Computed values

regular silicon-oxygen bond near the interface of amorphous Y2O3 on amorphous SiO2, 0.7 Å into the amorphous SiO2 from interface 1, total charge 0, reaction: among the atoms of Si-O + a free H atom, a step that breaks Y-O, Y-O and Si-O and forms Y-O, Y-O, Y-O and O-H by HSE06 (remark: one path at one site in one model; a more direct path may be much lower; an end point may not be fully relaxed; may include a change elsewhere in the stack; not checked against measurements) → transition-state energy with respect to the separated neutral site and free H atom 1.34 eV
an O vacancy near the interface of amorphous SiO2 on β-Ga2O3(-201), 5.1 Å into the amorphous SiO2 from interface 1, total charge 0, reaction: Si-Si + a free H atom → Si• + H-Si, or a bridge of H by r2SCAN+rVV10 (remark: one path at one site in one model; not checked against measurements) → transition-state energy with respect to the separated neutral site and free H atom -0.04 eV, final-state energy referenced to the neutral site and a free hydrogen atom -1.32 eV